Simulation summary

| crystal | symmetry | system | functional | remark | result |
|---|---|---|---|---|---|
| CaBaGe2O6 | #225 | constrained to the BaSrGe2O6 lattice | MACE-MPA-0 (machine-learned potential) | without LO-TO splitting | ω_max(Γ) 659 cm-1 |
| Li2ScSb | #123 | - | HSE06 hybrid DFT | doubtful: it includes the strain energy of another functional's geometry | E_form -0.64 eV/atom |
| Zn6CuFe | #123 | - | DFT-LDA | not the ground state | DOS within ~0.2 eV of E_F 0.478 states/eV per atom; spin polarization P close to the Fermi level -38.21 %; largest atomic spin magnetic moment 1.787 μ_B |
| AlPd2Mg2 | #71 | uniaxially strained by +1% along [001] | r2SCAN meta-GGA | without LO-TO splitting | ω_max(Γ) 373 cm-1 |